DFT results

- Y2TaPt4Ge3 (C222), Cu substituting for Pt (site 3 of 3), 1 in 12: PBEsol energy of substitution 1.59 eV
- Pb₃Cd₅S₆Te₂ (No. 8), P at the S position (site 2 of 6), 1-in-12 replacement: HSE06 (remark: doubtful: it includes the strain energy of another functional's geometry) energy of substitution 2.26 eV
- BaOsF6 (R-3m), Ca substituting for Ba, 1 in 4: PET-OMat-S (machine-learned potential) energy of substitution 1.22 eV
- Ta₅Si₃ (No. 69), Ni at the Si position (9-fold site), 1-in-12 replacement: r²SCAN+rVV10 (remark: doubtful) energy of substitution 0.61 eV
- VWRhPt (No. 47), Cu at the Pt position, 1-in-8 replacement: r²SCAN energy of substitution 1.59 eV
- CdZn₂S₂Te (No. 44), P at the Te position, 1-in-5 replacement: MS-B86bl (remark: doubtful: it includes the strain energy of another functional's geometry) energy of substitution 0.99 eV
- Zr₂InSn (No. 123), Cd at the In position, 1-in-8 replacement: r²SCAN energy of substitution 0.28 eV
- CaAgRhH6 (F-43m), Na substituting for Ca, 1 in 8: r²SCAN+rVV10 energy of substitution 3.84 eV
- NiB (C2/c), Al substituting for B, 1 in 16: MACE-MPA-0 (machine-learned potential) energy of substitution 1.44 eV
- GeSi₅C₅Sn (No. 143), N at the C position (site 2 of 3), 1-in-30 replacement: r²SCAN energy of substitution 0.62 eV
- MgHgTe₂ (No. 122), As at the Te position, 1-in-20 replacement: AM05 (remark: doubtful: it includes the strain energy of another functional's geometry) energy of substitution 1.45 eV
- rhombohedral Sb (No. 166), substitutional Ni atom, 1-in-32 replacement: BEEF-vdW (remark: doubtful: it includes the strain energy of another functional's geometry) energy of substitution 1.17 eV